Simulation summary

RPBE predicts that a single bismuth atom on the (100) face of nickel has a nearest-neighbor Ni distance at the lowest-energy site of 2.65 Å, an elevation above the unadsorbed surface's outermost atom at the energetically lowest site of 1.96 Å, a q_Bader at the most stable adsorption site of 0.23 e and a Hirshfeld spin moment (absolute value) of the adsorbed atom at its global-minimum adsorption site of 0.05 μB.